{"formula": "tetragonal Y2AsSe", "sg": "I41/amd, #141", "xc": "DFT (r2SCAN)", "mean Bader charge (Y) [e]": 1.77, "mean Bader charge (As) [e]": -1.98, "mean Bader charge (Se) [e]": -1.56}